Simulation summary

compound; space group; case; experiment; method; remark; computed bandgap [eV]
Y2PdAs2; P63mc; (11-20) surface, 8.5-Å-thick slab; -; HSE06; -; 0.54
TaCu2; P6/mmm; (11-20) surface, 8.4 Å film; -; vdW-DF3-opt1; -; 0.00
LaPt2ZnSi; P4/nmm; (100) surface, 8.4 Å film; -; vdW-DF2; -; 0.00
La2HFCl4; C2/m; -; -; optPBE-vdW; -; 3.87
ordered Mg0.2Hg0.8S0.6Se0.4; F222; -; -; revPBE0; -; 1.41
MnTa2S6; C2/m; free-standing 2D crystal, 1 monolayer; -; HSEsol; -; 0.00
SrLaGe4; I-4m2; (100) surface, 11.2-Å-thick slab; -; HSE06; -; 0.00
NpSi; Cmcm; (001) surface, 17.0-Å-thick slab; -; PBEsol+SOC; -; 0.00
TiPtS2Te2; P1; -; -; rev-vdW-DF2; doubtful: it relaxed to a cell whose proportions differ from the given one's by over 8%; 0.00
MnP-type WP; Pnma; (110) surface, 4.2-Å-thick slab; bulk WP (B31, Pnma): band gap 0 eV (a metal, no gap); HSE06; -; 0.00
ordered Mo0.5W0.5Fe3Si2; I4/mmm; -; -; r²SCAN; -; 0.00
ordered W0.5Mo0.5; Fd-3m; (111) surface, 14.5-Å-thick slab; -; HSE06; -; 0.00
WSeO6; R-3; -; -; LDA; -; 1.44
ordered Mg0.5Cd0.5S0.25Te0.75; Cm; -; -; HISS; -; 2.40
ZrMoS2Te2; Cm; free-standing 2D crystal, 1 monolayer; -; MGGAC; -; 0.00
ordered Ba2HgAs1.5P0.5; Cm; -; -; PBEsol; doubtful: the gap is so narrow that the bands may be crossed or inverted; 0.13
Cu2CdSiS3Se; Cm; (010) surface, 7.7-Å-thick slab; -; HSE06; -; 2.64
Ti2GeO6; P42/mnm; (001) surface, 4.4-Å-thick slab; -; r²SCAN; -; 1.63
ordered Ti5Zn4Al0.5Ga0.5; I4/mmm; -; -; r²SCAN+D3(BJ); -; 0.00
ScPdNi4; F-43m; -; -; r²SCAN; -; 0.00
Cd5S3Se2; Cm; (010) surface, 6.3 Å film; -; r²SCAN; -; 2.03
WRuNi2; I4/mmm; (100) surface, 3.6-Å-thick slab; -; optPBE-vdW; -; 0.00
K5AuI4; I4/mmm; -; -; HSE06; -; 3.47
Li3VS3Se; R3m; -; -; HSE06; -; 2.86